Calculated properties

An As atom (bonded to 3 H, and to Hf of the surface) of intact adsorbed AsH3 on fluorinated monoclinic HfO2(-111), with 18.3 F per nm² (coverage 0.76 per nm²) was studied in HSE06 ΔSCF on r²SCAN+rVV10 geometries (remark: its lab check passed, but had no case like this; the surface is metastable, as it has a lower form; its calibration, in a metal, may not carry over; a bond of the surface opens), where its E<sub>B</sub>(As 3d5/2) (adsorbate-free surface E<sub>vac</sub> = 0, calibrated to one experimental line) equals 49.25 eV.